DFT (r2SCAN) gives an interstitial Co impurity in hydrogenated silicon carbonitride dielectric (amorphous SiCN:H, [H] = 39 at.%) (charge +3, mean over cells' lowest sites) (remark: this method missed its lab check; the glass is a bond-switching model; charge or spin leaves the guest in some cells) a nearest-neighbour distance from Co of 1.72 Å. DFT (r2SCAN) predicts that an isolated Co atom dissolved in borosilicate glass (B/Si = 4/15) (charge +1, mean over cells' lowest sites) (remark: this method missed its lab check; the glass is a bond-switching model) has a nearest-neighbour distance from Co of 1.98 Å. DFT (r2SCAN) gives interstitial Co in amorphous SiO2 (charge +1, mean over cells' lowest sites) (remark: this method missed its lab check; a learned potential made the glass) a nearest-neighbour distance from Co of 2.08 Å. DFT (r2SCAN) gives interstitial Co in amorphous Si3N4 (charge -1, mean over cells' lowest sites) (remark: this method missed its lab check; a learned potential made the glass; the guest binds to a flaw of the glass in some cells) a nearest-neighbour distance from Co of 2.07 Å. DFT (r2SCAN) predicts that an extra Co atom in organosilicate glass (SiCOH) with one methyl group to each Si (charge 0, mean over cells' lowest sites) (remark: this method missed its lab check; the glass is a bond-switching model) has a nearest-neighbour distance from Co of 1.54 Å. DFT (PBEsol) predicts that Co_Ir at the 1/2⟨110⟩ edge dislocation in iridium in Fm-3m, #225 (Burgers vector 1/2⟨110⟩, line along ⟨112⟩, glide plane (111), one defect per 9.4 Å of line) has a d_NN(Co) in the bulk of 2.68 Å, a q_Löwdin(Co), bulk of 0.37 e and a Hirshfeld moment on the Co atom in the bulk crystal of 1.06 Bohr magnetons.